{"formula": "Na4BaP2", "sg": "R-3m, #166", "xc": "PET-OMat-S+D3(BJ) (machine-learned potential)", "lowest zone-centre optic mode frequency (negative when imaginary) [cm⁻¹]": 70.19}
{"formula": "Ni3In", "sg": "P63/mmc, #194", "case": "(11-20)-plane biaxial strain: +4.5%", "xc": "DFT (r2SCAN)", "density of states N(E) averaged over approximately EF ± 0.2 eV [states/eV per atom]": 0.924, "spin polarization near the Fermi level [%]": -54.82, "maximum spin magnetic moment on a single atom [Bohr magnetons]": 0.444, "strain energy [meV per atom]": 41.46, "average of the two in-plane principal stresses (tension taken as positive) [GPa]": 10.67}
{"formula": "Ni2AuGa", "sg": "P4/mmm, #123", "xc": "SevenNet-0 (machine-learned potential)", "elastic stiffness coefficient c44 [GPa]": 39.50, "ν_VRH": 0.395, "isotropic aggregate VP [km s⁻¹]": 4.035, "transverse acoustic velocity vT in polycrystalline form [km s⁻¹]": 1.681, "Debye temperature from elastic wave velocities [K]": 238.3}
{"formula": "Zr2CrN", "sg": "R-3m, #166", "xc": "hybrid DFT (HSE06)", "lowest zone-centre optic mode frequency (negative when imaginary) [cm⁻¹]": 93.60}